Simulation summary

La2RhGa2 [C2/m] by r2SCAN => density of electronic states at εF 0.73 per eV per atom
CaMg4Ag5 [P4/mmm, tetragonal] by r2SCAN => silver 4d occupation number per atom 9.9, DOS-weighted average of E − EF over occupied Ag 4d states -5.27 eV